r²SCAN run on diffusion of the pair of substitutional Zn and a vacancy on Si sites along the (131) twin boundary in C54 TiSi2, axes labelled shortest to longest as a, b, c (remark: not checked against measurements) finished: [10-1] migration barrier = 1.46 eV, in-plane diffusion barrier normal to [10-1] = 1.78 eV, lowest-direction migration energy relative to bulk = 0.59 eV, migration barrier in the easiest direction minus the bulk's, plus the segregation energy = -1.02 eV
r2SCAN+rVV10 run on Ti-doped m-Hf0.5Zr0.5O2 (P21/c), 12.5 cat% Ti, -2% biaxial strain relative to the polar phase's (111) plane, lowest-energy orientation for this phase, one Hf14Zr14Ti4O64 SQS cell (remark: not checked against measurements; the monoclinic phase is strongly distorted) finished: energy relative to the polar o-phase (Pca2_1) film = -4.7 meV per formula unit
r2SCAN+rVV10 run on orthorhombic (Pca2_1) HfO2(001) ferroelectric capacitor with W(110) electrodes at zero bias, 8 cation planes thick, bcc W strained to fit the film, abrupt single-domain model, polarization counted from cubic fluorite, with 1/2 H added for each outermost cation at its top interface, polarized toward the top interface, planes counted from the interface that the polarization points away from (remark: not checked against measurements) finished: plane-resolved DOS at E = EF in cation plane no. 1 = 0.097 per eV per cation, plane-resolved DOS at E = EF in cation plane no. 2 = 0.0050 per eV per cation, plane-resolved DOS at E = EF in cation plane no. 3 = 0.00025 per eV per cation, plane-resolved DOS at E = EF in cation plane no. 4 = 1.9e-05 per eV per cation, plane-resolved DOS at E = EF in cation plane no. 5 = 4.6e-05 per eV per cation, plane-resolved DOS at E = EF in cation plane no. 6 = 0.00049 per eV per cation
DD-PBE0 on HSE06 geometries run on quartz (SiO2) in P3221, no. 154, S_O-Hf_Si, charge +1, spin 1/2, about C1 symmetry, nucleus: O with 1 Si at 1.61 Å and 1 Hf at 1.93 Å, 2.81 Å from the atom with the most spin finished: isotropic hyperfine parameter a for ¹⁷O = -15.6 MHz, ¹⁷O dipolar hyperfine coupling T (A∥ = a_iso + 2T) = -4.52 MHz, ¹⁷O quadrupole coupling constant = -2.99 MHz, Voronoi spin population of the atom = 0.029 electrons
r2SCAN+rVV10 run on oxygen vacancy close to the interface between SiO2 and the polar faces of 4H-SiC (model 3), 0.6 Å into the amorphous SiO2 from interface 1, the Si face, (0001), of 4H-SiC against SiO2, total charge 0, reaction: Si-Si + H2 → Si-H + H-Si (remark: one path at one site in one model; not checked against measurements) finished: barrier for the forward reaction = 2.62 eV, backward barrier = 1.27 eV, reaction energy = 1.35 eV
optB88-vdW//rev-vdW-DF2 run on decomposition of surface-bound BH3 to surface-bound BH2 and H on Mo(321) with 7.2 coadsorbed Br atoms per nm², periodic surface cell of 1.11 square nanometres (remark: the same calculation in rev-vdW-DF2 missed its lab check on clean surfaces' barriers; any barrier to entering the layer is left out) finished: saddle-point energy with respect to the gaseous reactant = -2.12 eV
r²SCAN run on ScAl in Pm-3m, Mg on Al's site finished: q_Bader(Mg) = 1.34 e, μ(Mg) = 0 Bohr magnetons, defect relaxation volume = 6.1 Å^3, minimum Mg-Sc distance = 2.96 Å, minimum Mg-Al distance = 3.32 Å
LAK on r2SCAN geometries run on amorphous indium gallium zinc oxide with an atomic ratio of In:Ga:Zn = 3:1:2, O atom (bonded to 3 In and 1 Ga; 2.98 Å from the defect) at interstitial H (charge -1; as a hydroxyl; nearest metals Ga at 2.3 Å, Zn at 2.6 Å, In at 2.7 Å, Ga at 2.8 Å and In at 2.8 Å) (remark: such values missed their lab check; a learned potential made the glass; it may ionize in a larger cell; metals trap two of the electrons, and in HSE06 such forms are almost never as stable as charge +1) finished: nuclear quadrupole coupling constant C_Q of ¹⁷O = 3.42 MHz